Calculated properties

1. GaBAs2 (R3m): DFT-HSE06 computed smallest direct gap 1.104 eV